trigonal CaMoAsO6 (P312); LAK (remark: doubtful: it includes the strain energy of another functional's geometry); formation energy from the elements -2.22 eV/atom
CdGa2SnAs4 (I-42m); MACE-MPA-0 (machine-learned potential); formation energy from the elements -0.23 eV/atom
cubic Cr6PdPtN2 (chromium palladium platinum nitride) (Fm-3m); DFT-PBEsol; formation energy from the elements -0.34 eV/atom
rhombohedral Ti3VC2 (titanium vanadium carbide) (R-3m); N12; formation energy from the elements -0.61 eV/atom
La2HfO5 (Cmcm); DFT-PBEsol; formation energy from the elements -3.47 eV/atom
TiNi3Zn2 (P4/mmm); DFT (LDA) (remark: doubtful: it includes the strain energy of another functional's geometry); formation energy from the elements -0.32 eV/atom
rhombohedral AlCdInO4 (aluminum cadmium indium oxide) (R3m); MACE-MPA-0 (machine-learned potential); formation energy from the elements -2.03 eV/atom
orthorhombic intermetallic HfCuIn (Immm); DFT-r2SCAN; formation energy from the elements -0.15 eV/atom
cubic intermetallic MnPb4 (Im-3m); DFT-r2SCAN; formation energy from the elements 0.11 eV/atom
monoclinic ordered Hf0.25Zr0.75Ga (Cm); DFT-PBEsol; formation energy from the elements -0.66 eV/atom
tetragonal AgIn3As2Se2 (P-4m2); rMS-RPBEl; formation energy from the elements -0.29 eV/atom
orthorhombic intermetallic TaW3Ni2 (Fmm2); DFT-r2SCAN; formation energy from the elements 0.01 eV/atom